Computed values

Compound; Symmetry; Case; Method; Magnetic moment [μB/atom]
Pb2VO4; I4/mmm; on the lattice of Ba2VO4; HSE06; 0.1
Co7In; Fm-3m; -; LDA; 1.1
PtNi5; P2/m; -; r2SCAN+rVV10; 0.7
SrMn2Cl6; P-31m; -; r2SCAN; 1.1